| compound | system | method | remark | thermodynamic threshold energy at 0 K [eV] |
|---|---|---|---|---|
| gas-phase dissociative ionization e⁻ + V(NtBu)F3 → VF3⁺ + NtBu + 2 e⁻ | - | PBE0-D3(BJ)//ωB97X-D3(BJ) | not checked against measurements; the double hybrid and the other functionals disagree | 13.62 |
| gas-phase dissociative electron attachment e⁻ + Cr(CO)4(NCMe) → Cr(CO)3(NCMe)⁻ + CO | NCMe: acetonitrile | r2SCAN-D4//ωB97X-D3(BJ) | not checked against measurements; the double hybrid and the other functionals disagree | -0.42 |
| the gas-phase dissociative electron attachment e⁻ + ScEt3 → ScEt2 + C2H5⁻ | - | CCSD(T)//ωB97X-D3(BJ) | not checked against measurements | 3.29 |
| gas-phase dissociative electron attachment e⁻ + Fe(iPr-amd)2 → Fe(iPr-amd) + iPr-amd⁻ | iPr-amd: N,N'-diisopropylacetamidinato | PBE0-D3(BJ)//ωB97X-D3(BJ) | not checked against measurements; a ground state's spin is unsure | 2.43 |
| the gas-phase dissociative ionization e⁻ + MgCp(SMe) → MgCp + SMe⁺ (rearranged) + 2 e⁻ | - | r2SCAN-D4//ωB97X-D3(BJ) | not checked against measurements | 11.10 |
| gas-phase dissociative electron attachment e⁻ + Co(MeCp)(chd) → Co(chd) + MeCp⁻ | chd: 1,3-cyclohexadiene | ωB97M-V//ωB97X-D3(BJ) | not checked against measurements; the double hybrid and the other functionals disagree; a ground state's spin is unsure | 2.57 |
| electron-impact dissociative attachment of ZnCl(NC4H8) gas forming Zn(NC4H8) and Cl⁻ | ligand: pyrrolidino | CCSD(T)//ωB97X-D3(BJ) | not checked against measurements | 1.13 |
| gas-phase dissociative ionization e⁻ + CoF(iPr-amd) → Co(iPr-amd)⁺ + F + 2 e⁻ | iPr-amd: N,N'-diisopropylacetamidinato | ωB97M-V//ωB97X-D3(BJ) | not checked against measurements | 11.48 |